First-principles data

WPtAg in P4/nmm (-2.4% biaxial strain in the (001) plane) was studied in PET-OMat-S (machine-learned potential) (remark: without LO-TO splitting), where its maximum zone-center phonon frequency (no LO-TO splitting) equals 209 cm^-1.
Within HSE06+BSE, PbB2SnO6 in R-3 (+3% uniaxial strain along [0001], other dimensions held) is found to have a binding energy of the lowest Q = 0 exciton of 0.678 eV, a lowest dipole-allowed exciton energy of 4.825 eV and a 589 nm refractive index with excitonic contributions included of 2.071.